Computed values

In3GaAlP4As [Cm, #8]
functional: B3LYP
remark: doubtful: it includes the strain energy of another functional's geometry
ΔH_mix relative to Ga4AlP4As (Cm) and In4AlP4As (Cm): 10.63 meV per atom

In2Ga2AlP4As [Cm]
functional: DFT (LDA)
remark: doubtful: it includes the strain energy of another functional's geometry
ΔH_mix relative to Ga4AlP4As (Cm) and In4AlP4As (Cm): 10.72 meV per atom